Computed values

* boron nitride (P-6m2, #187), (0001) in-plane biaxial strain of +1.5%: vdW-DF lowest optical phonon at the zone centre (negative if imaginary) -31.54 cm⁻¹
* FeAlO3 (R32): PBEsol lowest optical phonon at the zone centre (negative if imaginary) 208.5 cm⁻¹
* NbNi4 (I4/m, #87): PBEsol lowest optical phonon at the zone centre (negative if imaginary) 184.3 cm⁻¹
* titanium monoselenide (P6_3/mmc, #194), (0001) in-plane biaxial strain of -1.2%: SevenNet-l3i5 (machine-learned potential) lowest optical phonon at the zone centre (negative if imaginary) 152.2 cm⁻¹
* Mo2Se3Te (P3m1, #156), (0001) in-plane biaxial strain of -2%: PET-OMAD-S+D3(BJ) (machine-learned potential) lowest optical phonon at the zone centre (negative if imaginary) 33.48 cm⁻¹
* NiZn4 (Im-3m): PBEsol lowest optical phonon at the zone centre (negative if imaginary) -38.52 cm⁻¹
* GeSi2N4 (Imma, #74): GFN1-xTB (tight binding) lowest optical phonon at the zone centre (negative if imaginary) 107.9 cm⁻¹
* RbS4I (F-43m, #216): RPBE lowest optical phonon at the zone centre (negative if imaginary) -272.0 cm⁻¹
* VSi5C5Sn (Cm, #8): PET-OMat-S (machine-learned potential) lowest optical phonon at the zone centre (negative if imaginary) 122.8 cm⁻¹
* WTaGe2Si2 (P4/mmm): MACE-MPA-0 (machine-learned potential) lowest optical phonon at the zone centre (negative if imaginary) 89.77 cm⁻¹
* VNbC2 (P-6m2, #187): PET-OMat-S (machine-learned potential) lowest optical phonon at the zone centre (negative if imaginary) 185.7 cm⁻¹
* MoNiSi (F-43m, #216): SevenNet-l3i5 (machine-learned potential) lowest optical phonon at the zone centre (negative if imaginary) 231.9 cm⁻¹
* Al3P2As (I-4m2, #119): WC lowest optical phonon at the zone centre (negative if imaginary) 101.8 cm⁻¹
* 1T-hafnium diselenide, (0001) in-plane biaxial strain of -0.8%: PBE+D3(BJ) lowest optical phonon at the zone centre (negative if imaginary) 93.50 cm⁻¹
* CdHgTe2 (P3m1, #156): LDA lowest optical phonon at the zone centre (negative if imaginary) 21.91 cm⁻¹
* MgCrO2 (P4/mmm): PBEsol (remark: not the ground state) lowest optical phonon at the zone centre (negative if imaginary) 69.98 cm⁻¹
* Cu2InAlO4 (P-3m1): PBE lowest optical phonon at the zone centre (negative if imaginary) 50.65 cm⁻¹
* Au3NbSe4 (P-43m): PET-OMAD-S (machine-learned potential) lowest optical phonon at the zone centre (negative if imaginary) 31.29 cm⁻¹
* Ti2Ga (P6_3/mmc, #194): PET-OMat-S (machine-learned potential) lowest optical phonon at the zone centre (negative if imaginary) 96.91 cm⁻¹
* Ni2SSe (P-6m2, #187), pressurized to 4.5 GPa: PBE lowest optical phonon at the zone centre (negative if imaginary) 107.4 cm⁻¹
* Sr2H2ClBr (P4mm), +2.25% shear strain between [110] and [001]: SevenNet-l3i5 (machine-learned potential) lowest optical phonon at the zone centre (negative if imaginary) 79.10 cm⁻¹
* Sn2NS (P4/mmm): PET-MAD-S 1.6 (machine-learned potential) lowest optical phonon at the zone centre (negative if imaginary) -281.3 cm⁻¹
* FeCoB2 (I-4m2): PET-OMat-S (machine-learned potential) lowest optical phonon at the zone centre (negative if imaginary) 184.3 cm⁻¹
* CsLaTi2O6 (P4/mmm, #123): SevenNet-0 (machine-learned potential) lowest optical phonon at the zone centre (negative if imaginary) -257.0 cm⁻¹
* In2SeS (P-6m2, #187): PBE+D3(BJ) lowest optical phonon at the zone centre (negative if imaginary) 19.48 cm⁻¹
* ScTeCl, atomically thin sheet, uniaxial strain of +1.2% in the sheet plane, transverse to the shortest primitive vector: r2SCAN lowest optical phonon at the zone centre (negative if imaginary) 32.78 cm⁻¹
* VCoSi (F-43m, #216): PBEsol lowest optical phonon at the zone centre (negative if imaginary) 308.7 cm⁻¹
* BAl7N8 (Pm, #6): PBE lowest optical phonon at the zone centre (negative if imaginary) -283.3 cm⁻¹, mean electronic relative permittivity 4.675, long-wavelength refractive index (mean over directions) 2.162
* MgInGaO4 (R3m, #160): SevenNet-l3i5+D3(BJ) (machine-learned potential) lowest optical phonon at the zone centre (negative if imaginary) 96.01 cm⁻¹
* tantalum arsenide (I4_1md, #109), (001) in-plane biaxial strain of +1.6%: PBE lowest optical phonon at the zone centre (negative if imaginary) 117.7 cm⁻¹
* rhombohedral germanium monotelluride: PBE lowest optical phonon at the zone centre (negative if imaginary) 88.85 cm⁻¹
* tetragonal germanium oxide, (001) in-plane biaxial strain of +0.8%: MACE-MPA-0 (machine-learned potential) lowest optical phonon at the zone centre (negative if imaginary) 159.7 cm⁻¹